Computed values

According to r2SCAN + harmonic transition-state theory, B migration by the interstitial mechanism in Ti2N (P42/mnm) (in the slowest direction, within the (001) plane) (remark: not checked against measurements; one saddle of the network is mostly a move of host atoms, with an assumed prefactor) has a common logarithm of the diffusion constant in m² s⁻¹ at 100 °C of -43.6, a common logarithm of the diffusion constant in m² s⁻¹ at 400 °C of -27.5, a common logarithm of the diffusion constant in m² s⁻¹ at 800 °C of -20.1, an Arrhenius activation energy E$_{a}$ of diffusion at 400 °C of 2.67 eV and a log₁₀[D₀/(m² s⁻¹)] at 400 °C of -7.5.
According to PBEsol + harmonic transition-state theory on rescaled r2SCAN geometries and vibrations, B migration by the interstitial mechanism in IrO2 (P42/mnm) (in the slowest direction, within the (001) plane) (remark: not checked against measurements; most of the impurity would be trapped at vacancies, so a measured diffusivity would be lower) has a common logarithm of the diffusion constant in m² s⁻¹ at 100 °C of -43.4, a common logarithm of the diffusion constant in m² s⁻¹ at 400 °C of -26.7, a common logarithm of the diffusion constant in m² s⁻¹ at 800 °C of -18.9, an Arrhenius activation energy E$_{a}$ of diffusion at 400 °C of 2.78 eV and a log₁₀[D₀/(m² s⁻¹)] at 400 °C of -5.9.
At the r2SCAN+rVV10 + harmonic transition-state theory on rescaled r2SCAN geometries and vibrations level, I$_{\mathrm{i}}$ diffusion in cubic W (Pm$\bar{3}$n, #223) (remark: not checked against measurements; the small cell strains the interstitial, raising its energy; the small cell strains the saddle, raising its energy; most of the impurity would be trapped at vacancies, so a measured diffusivity would be lower) shows a common logarithm of the diffusion constant in m² s⁻¹ at 100 °C of -17.5, a common logarithm of the diffusion constant in m² s⁻¹ at 400 °C of -12.8, a common logarithm of the diffusion constant in m² s⁻¹ at 800 °C of -10.7, an Arrhenius activation energy E$_{a}$ of diffusion at 400 °C of 0.77 eV and a log₁₀[D₀/(m² s⁻¹)] at 400 °C of -7.0.
According to PBEsol + harmonic transition-state theory on rescaled r2SCAN geometries and vibrations, Ar migration by the interstitial mechanism in MoN (Pnma) (at rest Ar takes a site of N and pushes that atom out, in the fastest direction, along [010]) (remark: not checked against measurements; the small cell strains the interstitial, raising its energy; the barrier along one axis is at rougher settings; one hop wasn't confirmed by a DFT saddle, so a barrier may be higher; most of the impurity would be trapped at vacancies, so a measured diffusivity would be lower) has a common logarithm of the diffusion constant in m² s⁻¹ at 100 °C of -42.5, a common logarithm of the diffusion constant in m² s⁻¹ at 400 °C of -26.8, a common logarithm of the diffusion constant in m² s⁻¹ at 800 °C of -19.6, an Arrhenius activation energy E$_{a}$ of diffusion at 400 °C of 2.60 eV and a log₁₀[D₀/(m² s⁻¹)] at 400 °C of -7.3.
At the RPBE + harmonic transition-state theory on rescaled r2SCAN geometries and vibrations level, N$_{\mathrm{i}}$ diffusion in hexagonal Ti$_{5}$Si$_{3}$ (P6$_{3}$/mcm, #193) (in the slowest direction, within the (001) plane) (remark: not checked against measurements) shows a common logarithm of the diffusion constant in m² s⁻¹ at 100 °C of -60.8, a common logarithm of the diffusion constant in m² s⁻¹ at 400 °C of -36.1, a common logarithm of the diffusion constant in m² s⁻¹ at 800 °C of -24.7, an Arrhenius activation energy E$_{a}$ of diffusion at 400 °C of 4.10 eV and a log₁₀[D₀/(m² s⁻¹)] at 400 °C of -5.4.